Calculations on Sc2AuZn (P4/mmm) with r2SCAN meta-GGA yield a ΔH_f of -0.65 eV atom⁻¹.

With r2SCAN meta-GGA, we obtain for trigonal La3Al12Sb14 (P-3m1, #164) (non-spin-polarized) a ΔH_f of -0.46 eV atom⁻¹.

With r2SCAN meta-GGA, we obtain for rhombohedral bismuth orthoborate (BiBO3) (R-3c, #167) a ΔH_f of -1.97 eV atom⁻¹.

Calculations on cubic Ti3Tl (Pm-3n, #223) with r2SCAN meta-GGA yield a ΔH_f of -0.07 eV atom⁻¹.

Calculations on alpha-silver gallium oxide with HSE06 hybrid DFT yield a ΔH_f of -1.28 eV atom⁻¹.

With r2SCAN+rVV10, we obtain for rhombohedral Al3AsSe3 (R3m, #160) a ΔH_f of -0.84 eV atom⁻¹.

With r2SCAN meta-GGA, we obtain for Cu2HgSiSe4 (I-42m) a ΔH_f of -0.36 eV atom⁻¹.

With r2SCAN meta-GGA, we obtain for LiPd2Al4 (R-3m) a ΔH_f of -0.66 eV atom⁻¹.

With r2SCAN meta-GGA, we obtain for Sr2MgTeO6 (R-3) a ΔH_f of -2.55 eV atom⁻¹.

Calculations on monoclinic CsPrGaPS2 (C2/m, #12) with r2SCAN+rVV10 yield a ΔH_f of -1.45 eV atom⁻¹.

Calculations on La2FeN2 (I4/mmm) with r2SCAN meta-GGA yield a ΔH_f of -1.20 eV atom⁻¹.

Calculations on orthorhombic BaGeSi (Pmn21, #31) with r2SCAN meta-GGA yield a ΔH_f of -0.54 eV atom⁻¹.